HSE06 hybrid DFT run on MgCdPb2P4 [I-4] finished: calculated bandgap = 0.64 eV
HSE06 hybrid DFT run on ordered AlP0.75As0.25 [Amm2], (010) biaxial strain, ε = -1.5% finished: calculated bandgap = 1.92 eV